Calculated properties

## TaSc$_{3}$O$_{7}$ in C222$_{1}$
GGA-PBEsol results
formation energy: -3.3 eV/atom

## CdGeIn$_{4}$O$_{8}$ in R3m
SevenNet-l3i5 (machine-learned potential) results
formation energy: -1.4 eV/atom